CoSb2-type RhP<sub>2</sub> by r²SCAN => ΔE<sub>f</sub> -0.74 eV atom⁻¹
Ca1 Sc1 Zn4 (Pmmm) by r²SCAN => minimum Zn–Zn interatomic distance 2.45 Å, shortest Sc–Zn distance 2.99 Å, shortest Ca–Zn distance 3.07 Å